DFT results

Crystal	Space group	System	Theory	Remark	Result
the reaction Ir(EtCp)(CO)2* → Ir(CO)2* + (EtCp)* on Ir(111) precovered with 5.6 CO per nm²	-	1.61 nm² cell	rev-vdW-DF2	this method missed its lab check on clean surfaces' barriers; any barrier to entering the layer is left out	apparent activation barrier, referenced to the gas-phase reactant -2.41 eV
ordered Hf₀.₅Zr₀.₅O₂	Pc, monoclinic	pair made of Ti replacing Hf and N replacing O (Ti_Hf–N_O), polar orthorhombic phase, Hf and Zr in alternate (001) planes, charge 0, spin 1/2, on the O site with 2 Hf and 1 Zr at a mean 2.11 Å, about C1 symmetry, nucleus: O with 1 Hf at 2.10 Å, 2 Zr at 2.10 to 2.23 Å and 1 Ti at 2.32 Å, 2.69 Å from the atom with the most spin	PBEsol on HSE06 geometries	this charge is never the stable one	a_iso(¹⁷O) -15.7 MHz; uniaxial hyperfine constant b of the oxygen-17 nucleus (A∥ = a + 2b) -7.02 MHz; C_Q(¹⁷O) -2.10 MHz; net unpaired spin inside the atomic Voronoi polyhedron 0.045 electrons
4H-SiC	-	pair made of a Si antisite on the C site and P replacing C (Si_C–P_C), 4H polytype, charge +1, Cs symmetry, local vibrational mode: the highest of 3, in a phonon gap	PBEsol at r2SCAN's lattice	its lab check passed, but had no case like this	harmonic vibrational frequency 668 cm^-1
α-cristobalite SiO2(101) with 4.9 single silanols per nm²	-	band of the Hf-O stretch of O bonded to Hf and Si (mixed with the Hf-O stretch of OH bonded to Hf; one mode per cell) at the reacting site after the step Hf-O-H* + SiH(NMe2)3 → Hf-O-SiH(NMe2)2* + HNMe2 (earlier: HfCl4 binds at O-H and loses Cl as HCl, then H2O replaces the grafted group's Cl with OH, releasing HCl (three times)), 1.6 nm² cell	PBEsol	not checked against measurements; the product may have lower forms; less sure, as it couples to atoms that were held; rough, from few k-points	total in-plane IR intensity per cell (both components added) 71 km/mol
W on Ga's site with added F near the interface of amorphous SiO2 on amorphous InGaZnO4 (model 2)	-	4.0 Å into the amorphous InGaZnO4 from interface 1	r2SCAN	one site in one model; includes a wider rearrangement of the stack; an unsure charge correction; not checked against measurements	E_b (positive if bound) vs. interstitial F 7.0 Å into amorphous InGaZnO₄, E_F at the valence band maximum of amorphous InGaZnO₄ 0.96 eV
non-crystalline In-Ga oxide of metal composition In:Ga = 1:5	-	O atom (bonded to 1 In and 2 Ga at 1.82 to 2.04 Å), quenched sample no. 3, free of defects	r2SCAN with semicore states	such values missed their lab check; a learned potential made the glass	C_Q(¹⁷O) 4.66 MHz
non-crystalline In–Ga–Zn oxide with [In]:[Ga]:[Zn] = 1:4:1	-	Ga atom (with a share of the trapped electrons; neighbours O at 1.88, 1.94, 1.96 and 2.03 Å; nearest metal Ga at 2.57 Å; 4.29 Å from the defect) at interstitial H (charge -1; as a hydroxyl; nearest metals Ga at 2.4 Å, In at 2.4 Å, Ga at 2.5 Å, Zn at 2.6 Å and Ga at 2.7 Å)	r2SCAN	not checked against measurements; a learned potential made the glass; metals trap two of the electrons, and in HSE06 such forms are almost never as stable as charge +1; without the cell's charged background, about 0.2 eV higher per unit of positive charge; with the core hole its sign may differ	initial-state gallium 1s core-electron binding energy minus its mean value in the film without defects 0.60 eV; Ga 1s BE shift (initial state only, same atom, defective minus pristine) 0.34 eV
the aqueous cleavage of the Si-N bond of SiCl(OH)2-NHSiH3 (a cluster model of nitride with leftover Cl) by H2PO4⁻	-	3 further explicit waters, etchant at 1 mol/L, associative path	ωB97M-V/C-PCM//B3LYP-D4	this method missed its lab check	G(reactant complex) − G(separated reactants) at 25 °C 7.6 kJ/mol; Gibbs energy of activation Δ‡G for TS1 measured from the isolated reactants (formation of the Si-O bond, 25 °C) 8.7 kJ/mol; ΔG for forming the first intermediate, an adduct, from the separate reactants at 25 °C -9.6 kJ/mol; Gibbs free energy of the second transition state (H transfer) relative to the separated reactants at 25 °C 24.5 kJ/mol; free energy of intermediate 2 (an adduct) with respect to the isolated reactants at 25 °C -14.7 kJ/mol; relative Gibbs energy of TS3 (Si-N scission, 25 °C, separated reactants = 0) 1.2 kJ/mol
cubic BAs	-	Au interstitial (Auᵢ), growth conditions chosen to minimise the dopant's formation energy, Au chemical potential -0.12 eV referenced to the element	r2SCAN with HSE06 band edges	a lower state may be missing; not converged with the cell's size; not checked against measurements	formation energy at the VBM for charge state -1 9.46 eV
ZnTe	-	pair made of P replacing Te and Cl replacing Te (P_Te–Cl_Te), charge 0, Cs symmetry, local vibrational mode: the 2nd highest of 9	HSE06 at r2SCAN's lattice	-	ω_harm (64-site cell, 1 k-point) 348 cm^-1
initially adsorbate-free CoSi₂(111) with an outermost Si-Co-Si trilayer, bearing 8.2 adsorbed N atoms per nm²	-	reaction 1/2 N2(g) → N(surface), cell area 1.10 nm²	rev-vdW-DF2//r2SCAN+rVV10	not checked against measurements; a rebuilt layer, which a real surface needn't reach	average reaction energy from zero to this coverage -0.96 eV; average reaction energy from 3.6 per nm² to this coverage -1.50 eV
non-crystalline In-Ga oxide of metal composition In:Ga = 1:2	-	Ga atom (neighbours O at 1.81, 1.88 and 1.94 Å; H at 1.53 Å; nearest metal Ga at 3.04 Å; 1.53 Å from the defect) at an O vacancy holding two H (charge 0; as two H on metals; the missing O was bonded to 2 Ga; nearest metals Ga at 1.7 Å, Ga at 1.9 Å, Ga at 2.6 Å, In at 3.4 Å and In at 3.5 Å)	LAK on r2SCAN geometries	such values missed their lab check; a learned potential made the glass; includes a lasting rearrangement of the glass	quadrupole interaction constant C_Q of the ⁷¹Ga nucleus -33.2 MHz; η (EFG) 0.75
the first transition state in the aqueous cleavage of the B-O bond of B(OH)2-OSi(OH)3 (a cluster model of borosilicate glass) by OH⁻	-	4 further explicit waters, etchant at 1 mol/L, associative path; at this point: B-O forms and H transfer	ωB97M-V/SMD//B3LYP-D4	-	Wiberg bond index of the B–O bond to the leaving group 0.90; central B atomic charge (IAO) 0.91 e; intrinsic atomic orbital (IAO) charge of the departing oxygen -0.90 e; bond order (Wiberg) of the nascent B–O bond 0.32
SnSSe (S-Sn-Se from the bottom) on SnS₂ bilayer midway between AbC AcB and AbC BaC stacking	-	sites labeled bottom to top, uppercase for anions and lowercase for cations, strained to the same lattice parameter	r2SCAN+rVV10	not checked against measurements	stacking energy with respect to AbC AcB 16.02 meV per unit cell; vertical distance between the nearest atomic planes of adjacent layers 3.183 Å; electrostatic potential offset between vacuum plateaus (top minus bottom) 301.0 mV
near-interface Si dangling bond with two Si and one Ge back-bonds at SiO₂ on Si-strained Si₀.₅Ge₀.₅(001)	-	0.8 Å into the Si0.5Ge0.5 from interface 2, total charge 0, reaction: Si• + HCl → Si-Cl + H	LC-ωPBE	one path at one site in one model; a route with other bond changes is lower; the released atom ends up bonded, not free; not checked against measurements	apparent reaction barrier measured from the isolated neutral dangling bond and gaseous HCl 2.21 eV
non-crystalline In–Ga–Zn oxide with [In]:[Ga]:[Zn] = 3:2:1	-	In atom (bonded to 4 O and 1 H; to 5 O without the defect; 2.07 Å from the defect) at an O vacancy holding two H (charge 0; as two H on metals; the missing O was bonded to 1 In, 1 Ga and 1 Zn; nearest metals Ga at 1.8 Å, Zn at 1.9 Å, In at 2.2 Å, Ga at 3.2 Å and Ga at 3.5 Å)	r2SCAN	not checked against measurements; a learned potential made the glass; with the core hole its sign may differ	initial-state indium 1s core-electron binding energy minus its mean value in the film without defects 0.23 eV; In 1s BE shift (initial state only, same atom, defective minus pristine) 0.39 eV
hydroxylated monoclinic HfO2(001), with 7.6 bridging OH per nm², then modified (OH replaced by Br: 5.7 per nm²)	-	recoil ejection of HfBr from the surface, collective outward-normal kick to HfBr including bridging ligands, 4 Hf-O, 1 Hf-Br and 1 Br-Hf surface bonds, Hf 2.67 Å below the highest atom, 1.06 nm² cell, 0 K	HSE06 on r2SCAN geometries	not checked against measurements	frozen-fragment dissociation energy for loss of neutral HfBr 18.77 eV
anatase-type TiO₂ with Ti-site co-doping by 1 Y and 1 P per 16 formula units	-	lowest in energy of the configurations tested, no applied stress, space group Pm	r2SCAN+rVV10	not checked against measurements	largest deviation of O from its ideal lattice site 0.64 Å
Si(100)-(2×1):H surface (one H per dimer atom) after substitution of Br for H at 6.8 sites/nm²	-	recoil ejection of SiBr from the surface, T = 0 K, supercell area 1.18 nm², one trajectory following a 16.44 eV outward normal recoil of the whole SiBr species, with its Si atom 2.10 Å deeper than the topmost atom and 3 Si–Si bonds to the surface	r2SCAN molecular dynamics	-	out-of-plane translational kinetic energy of the SiBr group at time 82.05 fs 7.22 eV; out-of-plane translational kinetic energy of the SiBr group at time 96.02 fs 6.76 eV; out-of-plane translational kinetic energy of the SiBr group at time 110.94 fs 6.51 eV; out-of-plane translational kinetic energy of the SiBr group at time 123.7 fs 6.42 eV; out-of-plane translational kinetic energy of the SiBr group at time 139.19 fs 6.37 eV
bare RuO2(110)	-	ordered monolayer of the carboxylic acid C5H10O2 (R-COOH → RCOO* + H*, R = butyl, H* on a surface anion)	optB88-vdW on rev-vdW-DF2 geometries	not checked against measurements; r2SCAN+rVV10's magnetism here may be an artefact; a small difference, which magnifies errors; at one density or more, not every molecule is bonded to the surface; at one density or more, protons moved, so the layer isn't quite the equation's product; at one density or more, without spin, though the layer may be magnetic	reaction energy per additional molecule as coverage goes from 3.40 to 5.10 nm⁻² (negative if favourable) -1.1 eV
AlAs:Be (F-43m, [Be] = 1.4×10²¹ cm⁻³, 6.25% of the Al sublattice)	-	periodic dopants in charge state q = 0, undoped lattice parameters from r2SCAN, w/o SOC	r2SCAN	not checked against measurements	doping-induced valence band edge shift (aligned at the host cores) 0.142 eV; retained spectral weight at the valence band maximum (VBM) 99 %; Be-projected weight of the valence-band edge 1.5 %; doping-induced conduction band edge shift (aligned at the host cores) 0.125 eV; Bloch spectral weight of the CB edge 100 %; fraction of the conduction band edge state on beryllium 2.2 %
bare Ru(0001)	-	band of the C-C stretch of CH3 bonded to C (mixed with the skeletal bend at C bonded to two C and O; the 3rd highest in wavenumber of 3 such; 2 modes per cell) at the reacting site after the step Cu(acac)2 → Cu(acac)* + acac*, 1.0 nm² cell	r2SCAN+rVV10	not checked against measurements; the product may have lower forms	integrated IR absorption intensity per cell, polarised along the surface normal 0.4 km/mol
PH(a) → H(a) + P(a) dissociation step on the Cu(111) facet	-	-	rev-vdW-DF2	-	breaking P-H bond distance at the TS 1.99 Å; imaginary frequency of the transition state (magnitude, rigid slab) 723 cm^-1; net Bader charge on the adsorbate in the activated complex -0.33 e; zero-point energy contribution to the forward activation barrier -0.08 eV
O vacancy near the interface of orthorhombic HfO₂(100) on amorphous SiO₂	-	1.9 Å into the amorphous SiO2 from interface 1, total charge 0, reaction: Si-Si + H2 → Si-H + H-Si	HISS + transition-state theory with a kT/h prefactor	one path at one site in one model; may include a change elsewhere in the stack; not checked against measurements	log10(k_forward [s⁻¹]), ZPE included, at 125 °C -19.6; log10(k_forward [s⁻¹]), ZPE included, at 400 °C -6.1